First-principles data

According to rSCAN, a two-dimensional structure of ordered GeS0.5Se0.5 has an EA of 3.22 eV.
According to LDA, YSc2InN4 (R3m, #160) (-2.4% biaxial strain in the (0001) plane) has a calculated minimum direct energy gap of 1.234 eV.
According to rev-vdW-DF2, boron nitride (Fmm2, #42) has a harmonic mean of the directional hole effective masses of 0.932 m_0.
According to SCAN, Fe2CoPt (Pmmm, #47) (remark: doubtful: it includes the strain energy of another functional's geometry) has an E_form of -0.27 eV atom⁻¹.
According to PBE, GaLuO3 (R-3, #148) (remark: doubtful) has a harmonic mean of the directional hole effective masses of 1.657 m_0.
At the PBEsol level, Ti5TaAl2C4 (P3m1, #156) (-1.2% biaxial strain in the (0001) plane) shows a volume of 12.3 Å3/atom.
According to PBE+U, Ag2InVF7 (Imma) has an E_form of -2.31 eV atom⁻¹.
At the SevenNet-0 (machine-learned potential) level, orthorhombic triiron boride shows a volume of 9.8 Å3/atom.
According to PBEsol, Ti2CN (C2/m, #12) (R-3m order) has a unit-cell edge length a of 15.60 Å, a b-axis length of 3.002 Å, a unit-cell parameter c of 5.211 Å, a density of 5.273 g/cm^3 and an average nearest-neighbor distance ⟨dNN⟩ of 2.122 Å.
According to PBE+D3(BJ), rock-salt CaSe (Fm-3m) has a calculated energy band gap of 2.00 eV. When it is measured, the band gap is 3.85 eV (NaCl structure, 2 K, indirect, X-Gamma).
At the WC level, CuAu-type PtNi (at 8 GPa) shows a density of states within about 0.2 eV of the Fermi energy of 1.863 states/eV per atom.
According to PBE+D3+SOC, Tl2SbBi (P4/mmm, #123) (at 6 GPa) (remark: doubtful) has a N(EF) of 0.369 states/eV per atom and an average vF of 6.676 10⁵ m/s.